Computed values

We ran SevenNet-l3i5 (machine-learned potential) on monoclinic ordered Sn$_{0.5}$GeSi$_{1.5}$N$_{4}$ (No. 5) (ε$_{biax}$ = +1% in the (001) plane) and found that its atomic volume is 11.5 Å³/atom.
We ran DFT (LDA) on rhombohedral ordered AlP$_{0.25}$As$_{0.75}$ (No. 160) (ε$_{biax}$ = -1.5% in the (0001) plane) and found that its calculated E$_{g}$ (direct) is 2.189 eV.
We ran DFT-PBEsol on ZrTiSi4 (Amm2) and found that its a is 3.608 Å, its b-axis length is 3.594 Å, its unit cell dimension c is 14.01 Å, its D$_{calc}$ is 4.596 g cm⁻³, its average nearest-neighbor distance is 2.528 Å and its minimum distance from Zr to its nearest neighbors is 2.671 Å.
We ran DFT (r2SCAN) on a sheet of WMoO6 (remark: doubtful) and found that its ionization potential (IP) is 9.15 eV.